First-principles data

PET-OMAD-S+D3(BJ) (machine-learned potential) predicts that ZrMo2S8 (P-3m1) (remark: without LO-TO splitting) has a highest optical phonon frequency at Γ of 529 cm⁻¹. LDA predicts that Mo2WSe2Te4 (P3m1, #156) has a formation energy per atom of -0.38 eV/atom. PBEsol predicts that Al2Si2O7 (Fd-3m, #227) (using the Sc2Si2O7 cell parameters) has a theoretical minimum direct energy gap of 3.313 eV. r²SCAN gives In6Rh4Ti3Sc3 (Amm2, #38) (using the Hf3Sc3Rh4In6 cell parameters) a theoretical E_gap of 0.00 eV. PBEsol+DMFT predicts that CrGaInScO6 (R3, #146) has a largest persistent d-electron local moment in the paramagnet of 2.936 Bohr magnetons and an instantaneous d-shell moment (maximum over sites) of 3.065 Bohr magnetons. PBEsol gives Au2RuMg3 (P4/mmm, #123) a mean density of states in a window of roughly ±0.2 eV centred on E_F of 0.559 states/eV per atom. HSE06 gives CoMo5Nb2 (Pmmm, #47) a mean density of states in a window of roughly ±0.2 eV centred on E_F of 0.397 states/eV per atom, a spin polarisation in the vicinity of the Fermi level of 4.04 % and a maximum spin magnetic moment on a single atom of 1.949 Bohr magnetons. PBEsol+DMFT predicts that Ni6AlGaSi4 (P6/mmm) has a theoretical E_gap of 0.00 eV. HSE06 predicts that pyrochlore Sn2Bi2O7 has a length of lattice vector a of 10.61 Å, a crystallographic density D_x of 8.548 g/cm3, an average nearest-neighbor distance ⟨d_NN⟩ of 2.126 Å, a minimum distance from Bi to its nearest neighbors of 2.296 Å and a maximum distance from Bi to its first-shell neighbors of 2.592 Å. PBEsol gives VLaS4 (I41/a, #88) a formation energy per atom of -1.24 eV/atom. optB86b-vdW gives VNb2N3 (Cm, #8) (uniaxial strain ∥ [100]: +1.2%) a mean density of states in a window of roughly ±0.4 eV centred on E_F of 0.294 states/eV per atom. rev-vdW-DF2 gives TiCu2Cl6 (R3, #146) an average volume per atom of 21.7 A^3/atom. r²SCAN predicts that ordered Ge1.5Si0.5C (Cm, #8) (pressurized to 5 GPa) has a maximum distance from Si to its first-shell neighbors of 1.897 Å and a volume strain ε_V of -3.562 %. PBEsol+SOC predicts that Pd4Ge (P4/nbm, #125) has an average volume per atom of 15.3 A^3/atom. optB88-vdW gives Sn3S5Te (P3m1) a mean density of states in a window of roughly ±0.2 eV centred on E_F of 0.183 states/eV per atom. PBEsol gives ordered In0.5Ga0.5N (R-3m, #166) (remark: without LO-TO splitting) a highest optical phonon frequency at Γ of 561 cm⁻¹.